body-centered cubic Ag; TPSS; mean density of states in a window of roughly ±0.2 eV centred on E_F: 0.287 states/eV per atom; average Fermi velocity: 13.73 10⁵ m/s
ordered Cd0.75Zn0.25Se [Cm]; PET-MAD-S 1.6 (machine-learned potential) (remark: without LO-TO splitting); top zone-centre optical mode: 209 cm-1
rock-salt BaS [Fm-3m]; r2SCAN meta-GGA; G_Hill: 25.92 GPa; Young's modulus E in the Hill approximation: 65.14 GPa; elastic stiffness c11: 98.47 GPa; elastic stiffness c12: 17.62 GPa; elastic stiffness c44: 19.10 GPa
BaCu3Ga4 [P4/mmm]; DFT-LDA; mean density of states in a window of roughly ±0.2 eV centred on E_F: 0.448 states/eV per atom
ZnSnO3 [R3m]; SevenNet-l3i5+D3(BJ) (machine-learned potential) (remark: without LO-TO splitting); top zone-centre optical mode: 526 cm-1
chalcopyrite ZnSnAs2 [I-42d], at 1.5 GPa; GGA-PBE; (V − V_0)/V_0: -2.606 %
SnS2 [P63/mmc]; PBE+D3(BJ); ΔE_f: -0.3 eV/atom [lab value: SnS2 (hexagonal, P-3m1): formation enthalpy = -153.6 kJ/mol, or -0.5307 eV/atom (298.15 K)]
In3PSb2 [I4/mmm], -0.8% uniaxial strain along [100]; r2SCAN meta-GGA; c: 17.77 angstrom; density: 6.630 g cm⁻³; ⟨d_NN⟩: 2.828 angstrom; d_min(Sb–first shell): 2.969 angstrom; d_max from Sb to its first coordination shell: 3.203 angstrom; average lateral strain: 0.261 %
Mg2ZnO3 [C2/m], -2% biaxial strain parallel to (010); GGA-PBE; average volume per atom: 10 Å³ per atom
Lu2Ni12P7 [P-6]; GGA-PBE; average volume per atom: 12 Å³ per atom
PbSrZr2O6 [R3m]; GGA-PBEsol; density: 6.626 g cm⁻³; ⟨d_NN⟩: 2.132 angstrom; unit-cell parameter a: 5.850 angstrom; c: 14.54 angstrom; average distance from the Sr site to its 3 nearest neighbors: 2.606 angstrom
NiCu [Pm-3m]; EAM (force field); average volume per atom: 12 Å³ per atom